First-principles data

## ZnInGaO4 (R3m), Li on Zn's site
r2SCAN with HSE06 band edges + a polaron self-interaction correction results
remark: the host's gap may be too narrow; the carriers probably lie mostly on the host's atoms; this method missed its lab check
(0/−) CTL above the VBM: 0.81 eV
(0/−) CTL below the CBM: 2.21 eV

## freestanding (011)-oriented HfO$_2$ thin film 8 cation layers thick, cut from the ferroelectric orthorhombic Pca2_1 phase, polar axis c, with 1 × (O replaced by 2 Cl) on each face per 37 Å² cell
r2SCAN+rVV10 results
remark: not checked against measurements; it may have no barrier to the lower form; only metastable
cation layer 1–2 spacing (numbering from the +P face): 1.523 angstrom
cation layer 2–3 spacing (numbering from the +P face): 1.928 angstrom
cation layer 3–4 spacing (numbering from the +P face): 1.745 angstrom
cation layer 4–5 spacing (numbering from the +P face): 1.829 angstrom
cation layer 5–6 spacing (numbering from the +P face): 1.736 angstrom
cation layer 6–7 spacing (numbering from the +P face): 2.020 angstrom

## α-cristobalite SiO$_2$(101) surface with 4.9 single silanols/nm², etch step (*O)Si(OH)3 + H2O(g) → *OH + Si(OH)4(g) (H2O breaking the last Si-O back bond; once the site has reacted with 2 H2O), 1.63 nm² cell
r2SCAN+rVV10 results
calculated HOMO–LUMO gap of the thin slab before the step, including surface states: 6.64 eV
calculated HOMO–LUMO gap of the thin slab at the transition state, including surface states: 6.06 eV
calculated HOMO–LUMO gap of the thin slab after the step (including surface states, any gaseous product removed): 6.47 eV

## silicon-I, substitutional aluminum neighboring substitutional carbon (Al$_\text{Si}$–C$_\text{Si}$), charge -1, C3v symmetry
r²SCAN results
C–Si separation averaged over 3 neighbours of the defect's carbon atom (64-site supercell, single-k-point sampling): 1.985 angstrom
bond length r(Al–C) at the defect centre (64-site cell, one-point Brillouin-zone sampling): 2.100 angstrom
total spin moment m$_{spin}$: 0 μ_B